At the PBEsol level, chalcopyrite GaCuTe2 in I-42d, no. 122 (carriers: holes, per-atom: 0.05) shows a superconducting critical temperature Tc at a hole concentration of 0.05 per atom of 0.0 K, a Tc (anisotropic, 0.05 holes/atom) of 0.0 K, an electron-phonon coupling strength at a hole concentration of 0.05 per atom of 0.13 and an ω_log at 0.05 holes/atom of 9.9 meV. According to PBEsol, GaIn3P4 in P-43m, no. 215 (carriers: holes, per-atom: 0.05) has a superconducting critical temperature Tc at a hole concentration of 0.05 per atom of 0.0 K, a Tc (anisotropic, 0.05 holes/atom) of 0.0 K, an electron-phonon coupling strength at a hole concentration of 0.05 per atom of 0.18 and an ω_log at 0.05 holes/atom of 16.2 meV.